We ran CHGNet 0.3.0 (machine-learned potential) on magnetite (Fe$_3$O$_4$) (+2.4% uniaxial strain along [111]) (remark: not the ground state) and found that its energy relative to the unstrained cell is -2.973 meV/atom and its uniaxial stress, positive in tension is 1.404 GPa. When ordered Sn$_{0.5}$Ge$_{0.5}$ (space group P6$_3$mc) (+1.2% biaxial strain in the (11-20) plane) is calculated with GFN1-xTB (tight binding), the energy relative to the unstrained cell is 2.724 meV/atom and the mean in-plane stress, positive in tension is 1.249 GPa. When a 2D slab of ordered As$_2$Se$_{1.5}$S$_{1.5}$ (-1% uniaxial strain along a shortest lattice vector) is calculated with GGA-PBE, the energy relative to the unstrained cell is 0.239 meV/atom and the uniaxial stress, positive in tension is -0.049 N/m. We ran r²SCAN on ordered Mg$_{0.5}$Zn$_{0.5}$O (space group Cm) (-2.4% uniaxial strain along [010]) and found that its energy relative to the unstrained cell is 2.931 meV/atom and its uniaxial stress, positive in tension is -3.266 GPa. We ran PET-OMAD-S (machine-learned potential) on a 2D slab of ordered Zr$_{0.5}$Ti$_{0.5}$Se$_2$ (+1% biaxial strain in its plane) and found that its energy relative to the unstrained cell is 1.547 meV/atom and its mean in-plane stress, positive in tension is 0.647 N/m. When Ba3SrO4 (space group Pm-3m) (+2.25% shear strain between [110] and [001]) is calculated with LDA, the energy relative to the unstrained cell is 1.197 meV/atom and the shear stress is 0.873 GPa. We ran PET-MAD-S 1.6 (machine-learned potential) on epsilon-Ag3Sn (space group Pmmn) (+4.5% biaxial strain in the (010) plane, other dimensions held) and found that its energy relative to the unstrained cell is 34.33 meV/atom and its mean in-plane stress, positive in tension is 5.789 GPa. When BN (space group P$\bar{6}$m2) (-2.4% biaxial strain in the (0001) plane) is calculated with LDA, the energy relative to the unstrained cell is 38.18 meV/atom and the mean in-plane stress, positive in tension is -30.87 GPa. We ran GGA-PBE on SnHf$_2$SiO$_8$ (space group P$\bar{1}$) (+0.5% biaxial strain in the (010) plane) (remark: doubtful: it includes the strain energy of another functional's geometry) and found that its energy relative to the unstrained cell is -2.565 meV/atom. We ran GGA-PBEsol on antipolar orthorhombic HfO$_2$ (-0.8% biaxial strain in the (001) plane) and found that its energy relative to the unstrained cell is 2.232 meV/atom and its mean in-plane stress, positive in tension is -3.713 GPa. When ordered Si$_{0.5}$Ge$_{0.5}$ (space group R$\bar{3}$m) (-0.5% biaxial strain in the (11-20) plane) is calculated with MACE-MPA-0 (machine-learned potential), the energy relative to the unstrained cell is 0.545 meV/atom and the mean in-plane stress, positive in tension is -0.807 GPa. When ordered TaW$_{0.5}$Mo$_{1.5}$ (space group Amm2) (+2.25% shear strain between [001] and [100]) is calculated with SevenNet-l3i5 (machine-learned potential), the energy relative to the unstrained cell is 1.403 meV/atom and the shear stress is 1.199 GPa. We ran PET-MAD-S 1.6 (machine-learned potential) on Hf2ZrRuN4 (space group Pmmm) (+0.8% biaxial strain in the (001) plane) and found that its energy relative to the unstrained cell is 1.925 meV/atom and its mean in-plane stress, positive in tension is 3.402 GPa. We ran MEAM (force field) on B2 AlCo (space group Pm$\bar{3}$m) (+0.75% uniaxial strain along [001]) and found that its energy relative to the unstrained cell is 0.410 meV/atom and its uniaxial stress, positive in tension is 1.490 GPa. We ran GGA-PBE on wurtzite AlSb (+1.2% biaxial strain in the (11-20) plane) and found that its energy relative to the unstrained cell is 2.735 meV/atom and its mean in-plane stress, positive in tension is 1.221 GPa. We ran GGA-PBE on SnHfSrBaO$_6$ (space group Pmmm) (-0.8% uniaxial strain along [010]) and found that its energy relative to the unstrained cell is 0.641 meV/atom and its uniaxial stress, positive in tension is -1.828 GPa. When CaCl2-type CaBr$_2$ (space group Pnnm) (+1% uniaxial strain along [010]) is calculated with PET-OMat-S (machine-learned potential), the energy relative to the unstrained cell is 0.375 meV/atom and the uniaxial stress, positive in tension is 0.114 GPa. We ran PET-OMAD-S+D3(BJ) (machine-learned potential) on β-H$_2$CdO$_2$ (-2.4% biaxial strain in the (0001) plane, other dimensions held) and found that its energy relative to the unstrained cell is 5.893 meV/atom and its mean in-plane stress, positive in tension is -4.389 GPa. When Sn2Si4C3Ge3 (space group Cm) (+1.2% biaxial strain in the (010) plane) is calculated with GGA-PBEsol, the energy relative to the unstrained cell is 3.443 meV/atom and the mean in-plane stress, positive in tension is 2.449 GPa. When barium lanthanum niobium sulfide (Ba$_2$LaNbS$_6$) (space group C2/m) (-0.8% biaxial strain in the (001) plane) is calculated with PET-OMAD-S (machine-learned potential), the energy relative to the unstrained cell is 0.499 meV/atom and the mean in-plane stress, positive in tension is -0.389 GPa. We ran GGA-PBEsol on indium gallium oxide (InGaO$_3$) (space group R$\bar{3}$) (+1% uniaxial strain along [1-100], other dimensions held) and found that its energy relative to the unstrained cell is 0.944 meV/atom and its uniaxial stress, positive in tension is 3.150 GPa. We ran TPSS on GaIn$_3$N$_3$As (space group Amm2) (+1.5% shear strain between [001] and [100]) and found that its energy relative to the unstrained cell is 0.614 meV/atom and its shear stress is 0.749 GPa. When TaMo3S7Te (space group Cm) (-1% biaxial strain in the (100) plane) is calculated with PBE+D3(BJ), the energy relative to the unstrained cell is 3.063 meV/atom and the mean in-plane stress, positive in tension is -2.503 GPa. When Si$_7$C (space group P$\bar{4}$3m) (+3.6% shear strain between [110] and [001]) is calculated with PET-OMat-S (machine-learned potential), the energy relative to the unstrained cell is 5.544 meV/atom and the shear stress is 2.645 GPa. When Mn6FeNi7 (space group P4/mmm) (-3% biaxial strain in the (001) plane) is calculated with GGA-PBE (remark: doubtful), the energy relative to the unstrained cell is -1.017 meV/atom. We ran GGA-PBEsol on scandium copper gallium oxide (ScCu$_2$GaO$_4$) (space group P$\bar{3}$m1) (+0.8% uniaxial strain along [0001]) and found that its energy relative to the unstrained cell is 0.815 meV/atom and its uniaxial stress, positive in tension is 2.875 GPa. We ran Tersoff (force field) on ordered Ge$_{0.625}$Si$_{0.375}$ (space group Cm) (+1% biaxial strain in the (001) plane) and found that its energy relative to the unstrained cell is 2.327 meV/atom and its mean in-plane stress, positive in tension is 1.704 GPa. When a 2D slab of cobalt chloride (CoCl$_2$) (+1.2% biaxial strain in its plane) is calculated with MACE-MPA-0 (machine-learned potential), the energy relative to the unstrained cell is 1.751 meV/atom and the mean in-plane stress, positive in tension is 0.633 N/m. When ordered Hf$_{0.5}$Zr$_{0.5}$O$_2$ (space group P$\bar{4}$m2) (+1.5% biaxial strain in the (001) plane, other dimensions held) is calculated with SevenNet-0 (machine-learned potential), the energy relative to the unstrained cell is 8.778 meV/atom and the mean in-plane stress, positive in tension is 7.980 GPa. We ran EAM (force field) on Fe$_3$Co$_7$ intermetallic (space group Amm2) (-1% biaxial strain in the (001) plane) and found that its energy relative to the unstrained cell is 1.607 meV/atom and its mean in-plane stress, positive in tension is -2.476 GPa. When AgCoAl intermetallic (space group I4mm) (+3% biaxial strain in the (001) plane) is calculated with MACE-MPA-0 (machine-learned potential), the energy relative to the unstrained cell is 7.866 meV/atom and the mean in-plane stress, positive in tension is 2.879 GPa. When Sb$_2$Se$_2$Te (space group R$\bar{3}$m) (-1.5% uniaxial strain along [1-100], other dimensions held) is calculated with PBE+D3(BJ), the energy relative to the unstrained cell is 1.825 meV/atom and the uniaxial stress, positive in tension is -1.377 GPa.